Computed values

According to HISS, interstitial O near the interface of amorphous HfO2 on amorphous In2O3 (1.7 Å into the amorphous HfO2 from interface 2, bonded to 2 In + 1 O at charge +2, bonded to 2 Hf + 1 In at charge -2) (remark: one site in one model; shallow levels aren't counted; includes a wider rearrangement of the stack; the defect moves or rebonds away from this site; its depth differs with its charge) has a thermodynamically stable charge state with EF at the valence band maximum of amorphous In2O3 of 2 e and a q(EF = E_CBM), a-In2O3 of -2 e.